Simulation summary

Crystal	System	Theory	Remark	In 1s XPS binding energy shift (initial-state approximation) referenced to the mean of all In sites in the defect-free film [eV]	Initial-state In 1s core-level binding energy shift relative to the same atom in the defect-free structure [eV]
InGaZnO₄ in the amorphous state	In atom (bonded to 5 O; 2.33 Å from the defect) at an O vacancy (charge +2; the missing O was bonded to 2 In, 1 Ga and 1 Zn; nearest metals In at 2.3 Å, In at 2.3 Å, Zn at 2.5 Å, Ga at 2.9 Å and Ga at 3.2 Å)	DFT-r2SCAN	not checked against measurements; a learned potential made the glass; without the cell's charged background, about 0.2 eV higher per unit of positive charge; with the core hole its sign may differ	0.43	0.16